DFT results

Q: What does r²SCAN+rVV10 give for LaGeBi (Cmcm, No. 63)?
A: The C11 is 122 GPa, the C12 is 39.4 GPa, the C13 is 56.5 GPa, the C22 is 92.7 GPa, the C23 is 30.7 GPa and the C33 is 123 GPa.

Task: estimate the DFT-r2SCAN result for La$_{7}$Ge$_{3}$ (P6$_{3}$mc, No. 186).
Answer: C11 82.2 GPa, C12 32.8 GPa, C13 27.8 GPa, C33 52.3 GPa and C44 25.0 GPa

Q: What does r²SCAN+rVV10 give for C$_{14}$H$_{14}$CdN$_{2}$O$_{5}$S$_{2}$ (C2/c, No. 15)?
A: The C46 is -0.2 GPa.

Task: estimate the DFT-r2SCAN result for CaCuAl (Pnma).
Answer: C44 58.2 GPa, C55 27.4 GPa and C66 35.7 GPa

Q: What does DFT-r2SCAN give for Zr$_{4}$MgS$_{8}$ (C2/m, No. 12)?
A: The C46 is -5.1 GPa.

Q: What does r²SCAN+rVV10 give for SnAgLaSe$_{3}$ (P2$_{1}$/m, No. 11)?
A: The C11 is 63.4 GPa, the C12 is 36.0 GPa, the C13 is 26.4 GPa, the C22 is 100 GPa, the C23 is 26.2 GPa and the C33 is 84.9 GPa.

Task: estimate the DFT-r2SCAN result for SnInPd$_{4}$Mn$_{2}$ (R$\bar{3}$m, No. 166).
Answer: C11 217 GPa, C12 110 GPa, C13 89.5 GPa, C33 238 GPa, C44 32.2 GPa and C14 -28.9 GPa

Task: estimate the r²SCAN+rVV10 result for RbAs2S4 (P-1).
Answer: C44 14.2 GPa, C55 20.8 GPa, C66 17.7 GPa, C14 -0.1 GPa, C15 -8.3 GPa and C16 3.4 GPa

Q: What does DFT-r2SCAN give for ordered Zr$_{0.5}$Ti$_{0.5}$Si (P2$_{1}$/m, No. 11)?
A: The C44 is 146 GPa, the C55 is 95.3 GPa, the C66 is 87.7 GPa, the C15 is -9.5 GPa, the C25 is 5.5 GPa and the C35 is -9.7 GPa.

Q: What does r²SCAN+rVV10 give for ZrSbSe4 (C2/m)?
A: The C11 is 31.7 GPa, the C12 is 9.9 GPa, the C13 is 17.2 GPa, the C22 is 96.2 GPa, the C23 is 29.0 GPa and the C33 is 102 GPa.

Task: estimate the DFT-r2SCAN result for Pt$_{2}$PdNi$_{2}$Fe$_{2}$ (C2/m, No. 12).
Answer: C11 284 GPa, C12 185 GPa, C13 147 GPa, C22 254 GPa, C23 186 GPa and C33 299 GPa

Q: What does r²SCAN+rVV10 give for CaS$_{2}$O$_{3}$·6H$_{2}$O (P$\bar{1}$, No. 2)?
A: The C45 is -1.0 GPa, the C46 is 2.4 GPa and the C56 is 2.5 GPa.

Q: What does DFT-r2SCAN give for Pd$_{12}$Mn$_{3}$Ti (P4/mmm, No. 123)?
A: The C11 is 216 GPa, the C12 is 144 GPa, the C13 is 146 GPa, the C33 is 214 GPa, the C44 is 91.5 GPa and the C66 is 92.2 GPa.

Q: What does DFT-r2SCAN give for Ti$_{8}$C$_{3}$As$_{2}$N$_{3}$ (P$\bar{3}$m1, No. 164)?
A: The C11 is 378 GPa, the C12 is 137 GPa, the C13 is 148 GPa, the C33 is 401 GPa, the C44 is 175 GPa and the C14 is -0.3 GPa.

Task: estimate the DFT-r2SCAN result for GaCo$_{5}$Sc$_{2}$B$_{2}$ (P4/mbm, No. 127).
Answer: C11 338 GPa, C12 119 GPa, C13 110 GPa, C33 321 GPa, C44 119 GPa and C66 126 GPa

Q: What does r²SCAN+rVV10 give for ReHg$_{2}$O$_{5}$ (P$\bar{1}$, No. 2)?
A: The C11 is 44.8 GPa, the C12 is 22.7 GPa, the C13 is 27.3 GPa, the C22 is 47.3 GPa, the C23 is 34.4 GPa and the C33 is 65.6 GPa.

Task: estimate the r²SCAN+rVV10 result for Bi$_{2}$Ba$_{3}$ (P$\bar{3}$m1, No. 164).
Answer: C11 45.8 GPa, C12 23.7 GPa, C13 16.9 GPa, C33 36.4 GPa, C44 14.8 GPa and C14 -3.0 GPa

Q: What does r²SCAN+rVV10 give for Ba5Fe4S11 (Pmn21)?
A: The C44 is 22.4 GPa, the C55 is 17.7 GPa and the C66 is 10.1 GPa.

Task: estimate the DFT-r2SCAN result for Ag$_{2}$YF$_{6}$ (C2/m, No. 12) (remark: elastically unstable).
Answer: C46 10.8 GPa

Task: estimate the DFT-r2SCAN result for Rb2Rh(NO3)5·H2O (P-1).
Answer: C24 -2.3 GPa, C25 -0.8 GPa, C26 0.6 GPa, C34 -4.6 GPa, C35 -2.9 GPa and C36 -0.5 GPa

Q: What does DFT-r2SCAN give for TaTi$_{5}$C$_{6}$ (C2/m, No. 12)?
A: The C44 is 212 GPa, the C55 is 211 GPa, the C66 is 208 GPa, the C15 is -3.8 GPa, the C25 is 4.8 GPa and the C35 is -0.1 GPa.

Q: What does DFT-r2SCAN give for NbSc$_{5}$N$_{6}$ (C2/m, No. 12)?
A: The C11 is 470 GPa, the C12 is 114 GPa, the C13 is 113 GPa, the C22 is 472 GPa, the C23 is 114 GPa and the C33 is 470 GPa.

Task: estimate the DFT-r2SCAN result for Al$_{3}$Au$_{2}$La (C2/m, No. 12).
Answer: C46 -1.2 GPa

Q: What does DFT-r2SCAN give for BiY$_{6}$As$_{2}$P$_{3}$ (C2/m, No. 12)?
A: The C44 is 77.5 GPa, the C55 is 47.7 GPa, the C66 is 44.4 GPa, the C15 is 14.8 GPa, the C25 is -8.4 GPa and the C35 is -7.7 GPa.

Task: estimate the r²SCAN+U result for MnYGeO$_{5}$ (P$\bar{1}$, No. 2).
Answer: C44 70.5 GPa, C55 43.2 GPa, C66 52.4 GPa, C14 2.8 GPa, C15 -5.8 GPa and C16 -14.5 GPa

Q: What does r²SCAN+rVV10 give for TiIrSe4 (C2/m)?
A: The C11 is 40.9 GPa, the C12 is 27.6 GPa, the C13 is 26.2 GPa, the C22 is 134 GPa, the C23 is 17.9 GPa and the C33 is 113 GPa.

Task: estimate the DFT-r2SCAN result for PtBiCa$_{2}$O$_{6}$ (P2$_{1}$/c, No. 14).
Answer: C46 2.7 GPa

Task: estimate the r²SCAN+rVV10 result for InSe (Pnnm, No. 58).
Answer: C11 24.6 GPa, C12 30.5 GPa, C13 20.3 GPa, C22 125 GPa, C23 18.9 GPa and C33 72.3 GPa

Task: estimate the DFT-r2SCAN result for TiPtZnAl (F-43m).
Answer: C11 182 GPa, C12 154 GPa and C44 81.8 GPa

Task: estimate the DFT-r2SCAN result for Al$_{7}$Ba$_{2}$Si (P$\bar{4}$m2, No. 115).
Answer: C11 91.9 GPa, C12 34.2 GPa, C13 33.1 GPa, C33 113 GPa, C44 44.8 GPa and C66 34.5 GPa

Q: What does DFT-r2SCAN give for GaPd$_{3}$Sr$_{3}$ (C2/m, No. 12)?
A: The C11 is 61.9 GPa, the C12 is 34.7 GPa, the C13 is 33.2 GPa, the C22 is 76.6 GPa, the C23 is 32.0 GPa and the C33 is 65.0 GPa.

Task: estimate the DFT-r2SCAN result for YGe$_{2}$ (Cmcm, No. 63).
Answer: C11 138 GPa, C12 61.9 GPa, C13 47.5 GPa, C22 95.7 GPa, C23 51.2 GPa and C33 169 GPa